compound; case; functional; remark; mixing enthalpy ΔH_mix with respect to MoS₂ and WS₂ in the same 2D structure [meV per atom]
ordered Mo₀.₂₅W₀.₇₅S₂; 2D sheet; DFT-PBE; doubtful: it includes the strain energy of another functional's geometry; -2.366